Crystal & Space group & Theory & Remark & Enthalpy of formation [eV atom⁻¹] \\
\hline
TaTiSe4 & P-3m1 & PET-OMat-S (machine-learned potential) & doubtful: it includes the strain energy of another functional's geometry & -0.88 \\